Simulation summary

[r2SCAN+D3(BJ)] Mg2VI6 in P-31m, neutral I-on-Mg antisite, 27-atom cell (remark: doubtful: the moment doesn't fit the electron count, so bands are partly filled on this k-mesh): total magnetization of the cell = 9 μB, highest spin moment of any atom = 2.758 μB
[DFT-PBEsol] FrAuSe in Cmcm, #63, V_Au^{×} defect, 24-atom supercell (remark: doubtful: the moment doesn't fit the electron count, so bands are partly filled on this k-mesh): total magnetization of the cell = 0.691 μB, highest spin moment of any atom = 0.079 μB
[r2SCAN+rVV10] Ba4Zr3O10 in I4/mmm, #139, P_O defect (site 3 of 4), 1 out of 20 (remark: doubtful): total magnetization of the cell = 0.333 μB, highest spin moment of any atom = 0.198 μB
[DFT-PBEsol] ramsdellite titanium dioxide, Au_Ti defect, 1 out of 8: total magnetization of the cell = 1 μB, highest spin moment of any atom = 0.341 μB
[r2SCAN+rVV10] fergusonite yttrium niobate in C2/c, #15, Na_Nb defect, 1 out of 4: total magnetization of the cell = 4 μB, highest spin moment of any atom = 0.701 μB
[DFT (LDA)] open-framework Si (Si24) in Cmcm, Zn substituting for Si (site 1 of 3), 1 in 60 (remark: doubtful: the moment doesn't fit the electron count, so bands are partly filled on this k-mesh): total magnetization of the cell = 0.961 μB, highest spin moment of any atom = 0.405 μB
[r2SCAN+rVV10] MgCu2SiS3Se in Cm, Br substituting for S (site 2 of 2), 1 in 12: total magnetization of the cell = 1 μB, highest spin moment of any atom = 0.264 μB
[DFT-PBEsol] Rb4AuBr3 in Cmmm, #65, V_Br^{×} defect (site 2 of 2), 32-atom supercell: total magnetization of the cell = 1 μB, highest spin moment of any atom = 0.020 μB